Crystal, Symmetry, Case, Method, Remark, Result
stannite Cu2CdSnTe4, -, "lead replacing cadmium, substitution level 1/4", GGA-PBEsol, doubtful, cell spin magnetic moment 0.199 μ_B; largest local magnetic moment (spin contribution) 0.018 μ_B
CsKNa2Te2, P4mm, "neutral potassium vacancy defect, simulation box of 24 atoms", GGA-PBEsol, "doubtful: the moment doesn't fit the electron count, so bands are partly filled on this k-mesh", cell spin magnetic moment 0.595 μ_B; largest local magnetic moment (spin contribution) 0.077 μ_B
PtTeCl2, P2_1/m, "bismuth replacing platinum, substitution level 1/8", PBEsol+SOC, -, cell spin magnetic moment 0.991 μ_B; largest local magnetic moment (spin contribution) 0.304 μ_B; largest orbital moment magnitude on any atom 0.021 μ_B
YSbS3, P21/m, "Si substituting for Sb, 1 in 6", Hartree-Fock, -, cell spin magnetic moment 1 μ_B; largest local magnetic moment (spin contribution) 0.300 μ_B